Calculated properties

The As_O defect in m-HfO2 (on the O site with 3 Hf neighbours at a mean 2.08 Å, net spin 1 μB at charge +2 and 0 μB at charge +1, in a metastable form at charge +1) was studied in DFT (r2SCAN) (remark: it has rearranged away from the named sites; one charge is never the lowest (negative U); this method missed its lab check), where its charge-state transition level (+2/+1) referenced to the VBM equals 2.02 eV and its charge-state transition level (+2/+1) under the CBM equals 2.57 eV.